Calculated properties

## a-HfO2 slab with 6.7 surface OH per nm², reaction iPrOH → OiPr* + H* (by O-H scission; iPrOH = isopropanol), at a gas pressure of 10 Pa, in a 1.19 nm² simulation cell
transition-state theory on HSE06-D3(BJ)//r²SCAN+rVV10 results
remark: r2SCAN+rVV10 missed its lab check on sticking probabilities; one patch of a glass that a learned potential made; the product can fall back, so it assumes a further step that takes 1 s; with estimated vibrations
log10 of the net rate per site in s⁻¹, ignoring competing reactions (150 °C): -1.7
log10 of the net rate per site in s⁻¹, ignoring competing reactions (250 °C): -3.2
log10 of the net rate per site in s⁻¹, ignoring competing reactions (350 °C): -4.8
log10 of the net rate per site in s⁻¹, ignoring competing reactions (450 °C): -6.0

## cassiterite (SnO2), N on the O site paired with N on the O site, lowest formation energy configuration for each q
r2SCAN results
remark: not checked against measurements
relaxation volume (charge +2, Fermi level at the valence band top): 5.9 Å³
relaxation volume (charge +2, Fermi level at the conduction band bottom): 23.0 Å³

## Ag_Rh in the outermost atomic layer of Rh(110)
r²SCAN+rVV10 on rescaled rev-vdW-DF2 geometries results
remark: the same calculation in rev-vdW-DF2 missed its lab check on pure metals
substitution energy (Ag taken from solid Ag, Rh returned to solid Rh): -0.30 eV
segregation energy (from the like site 5.2 Å deep, negative if this site is favored): -1.40 eV

## beta-Si3N4 [P63/m], H at an interstitial site paired with O at an interstitial site, charge +1, atom: N with 1 O at 1.49 Å and 3 Si at 1.88 to 1.89 Å, 1.5 Å from the defect
r²SCAN ΔSCF results
remark: such values missed their lab check
core-level N 1s binding-energy shift (relative to the same site in the perfect crystal): 3.81 eV
core-level N 1s binding-energy shift (relative to the mean over N's sites in the perfect crystal): 3.91 eV
initial-state part of the N 1s shift (relative to the same site in the perfect crystal): 4.05 eV
final-state (screening) part of the N 1s shift (relative to the same site in the perfect crystal): -0.24 eV